First-principles data

iron substituting for gallium together with added hydrogen near the amorphous SiO2/amorphous InGaZnO4 interface, in the amorphous InGaZnO4, 2.6 Å away from interface 1 by DFT-r2SCAN (remark: one site in one model; one charge is only metastable; the glass itself may hold the carrier; not checked against measurements) => Et − Ev (+1/0), a-InGaZnO4 2.38 eV